Task: estimate the r²SCAN result for an O atom (bonded to 4 In; 2.86 Å from the defect) at interstitial H (charge +1; as a hydroxyl; nearest metals In at 2.5 Å, In at 2.7 Å, In at 2.9 Å, In at 3.2 Å and In at 3.3 Å) in amorphous In-Ga oxide (In:Ga = 3:1) (remark: not checked against measurements; a learned potential made the glass; without the cell's charged background, about 0.2 eV higher per unit of positive charge; with the core hole its sign may differ).
Answer: O 1s binding energy shift in the initial-state approximation, relative to the O mean in the pristine film 0.29 eV and initial-state chemical shift of the O 1s XPS binding energy from the same atom's defect-free value 0.01 eV

Q: What does r²SCAN give for an extra S atom in amorphous Ti42Si8N50 (mean over cells, without zero-point energy) (remark: not checked against measurements; the glass itself settled at a site, which makes this unsure; a most stable site has a host atom moved to another place, and a lower one may have been missed; a cell of the glass isn't fully settled; the settled glass's own saddles weren't calculated, which makes the barrier unsure; a site's energy may be too low, if the glass itself settled; for H in metallic glasses such barriers are mostly above the measured ones; a learned potential made the glass)?
A: The activation energy of the diffusion coefficient is 3.83 eV.

Q: What does r2SCAN+rVV10 give for a single Co adatom on the Cu(111) surface alloy with 25 at.% Ir in the outermost layer (remark: this method missed its lab check on metal adatoms; the added element's arrangement is assumed)?
A: The E_ads (vs. isolated atom, negative = bound) is -3.525 eV.

Task: estimate the r2SCAN+rVV10//rev-vdW-DF2 result for the fragmentation of surface-bound SiH₃CH₃ into CH₃ and SiH₃ adsorbates on Si-terminated CoSi₂(111) after preadsorption of 5.4 × 10¹⁴ Co atoms/cm² (1.12 nm² of surface per periodic cell) (remark: the same calculation in rev-vdW-DF2 missed its lab check on clean surfaces' barriers; may include the slab's own magnetism; an adsorbed state may be short-lived; it may split as it lands; only an estimate, as no saddle converged).
Answer: E_a from the adsorbed reactant 0.54 eV

Q: What does r2SCAN+rVV10//rev-vdW-DF2 give for AlH₃Cl(ads) → AlH₂Cl(ads) + H(ads) on Al/Cu-terminated θ-CuAl₂(101) (remark: this method puts whole depositions too far uphill)?
A: The ΔE_r (each adsorbed species calculated separately) is -0.46 eV.

Q: What does PBEsol (partly with r2SCAN force constants) + T-matrix and Boltzmann transport give for Br on C's site in 3C-SiC (F-43m) (charge +1, no free-carrier scattering, 1e20 defects/cm³) (remark: the same calculation in r2SCAN missed its lab check on dopants that give free carriers; the defect's scattering is probably a little low; from a small supercell, whose images affect the defect strongly)?
A: The average phonon-defect scattering rate at 2 THz is 0.87 ns⁻¹, the average phonon-defect scattering rate at 3 THz is 11 ns⁻¹, the average phonon-defect scattering rate at 4 THz is 400 ns⁻¹, the average phonon-defect scattering rate at 6 THz is 90 ns⁻¹, the average phonon-defect scattering rate at 8 THz is 120 ns⁻¹ and the average phonon-defect scattering rate at 12 THz is 100 ns⁻¹.

Task: estimate the r2SCAN+rVV10 result for Pca2_1 HfO₂:Sr with 3.12% Sr on the cation sublattice and 1.56% compensating plus 3.12% uncompensated V_O on the O sublattice (relaxed lattice parameters and positions (zero stress), one Hf₃₁SrO₆₁ SQS, no configurational averaging) (remark: not checked against measurements).
Answer: mean static dielectric constant at fixed strain 21.4, average high-frequency dielectric constant ε_∞ 5.01, κ along the long axis a (static, fixed strain) 19.2, ε_22^S (static) 22.4 and ε_c at fixed strain (static, polar axis) 22.5

Q: What does r²SCAN give for C on O's site with added F near the interface of amorphous SiO2 on amorphous InGaZnO4 (model 2) (6.6 Å into the amorphous InGaZnO4 from interface 1) (remark: one site in one model; includes a wider rearrangement of the stack; an unsure charge correction; not checked against measurements)?
A: The detachment energy of fluorine as a free atom when the Fermi level lies at the valence band edge of amorphous InGaZnO₄ is 2.23 eV and the F binding energy with E_F at midgap of a-InGaZnO₄ (free-atom reference, positive = bound) is 2.99 eV.